compound  system  theory  remark  result
low-density amorphous structure of InGaZnO4 at 4.75 grams per cubic centimetre  In atom (bonded to 6 O; 3.83 Å from the defect) at an O vacancy (charge 0; the missing O was bonded to 2 Ga and 1 Zn; nearest metals Zn at 1.3 Å, Ga at 1.6 Å, Ga at 1.7 Å, Ga at 3.5 Å and In at 3.8 Å)  r2SCAN  not checked against measurements; a learned potential made the glass; with the core hole its sign may differ  initial-state ΔBE(In 1s) vs. the In mean in the defect-free film -0.08 eV; initial-state In 1s core-level shift (CLS) from the same atom's binding energy in the pristine structure 0.05 eV
amorphous SiO2 with 4.1×10¹⁴ OH/cm²  MoO2Br2 adsorbed on a full inhibitor layer of acetic acid (bound by AcOH + OH* → C2H3O2* + H2O; 3.4 per nm²), less one molecule per cell,, supercell area of 1.45 nm²  ωB97M-V//r2SCAN+rVV10  not checked against measurements; one patch of a glass that a learned potential made; the slab has a lower form  molecular adsorption energy (negative if bound) -0.89 eV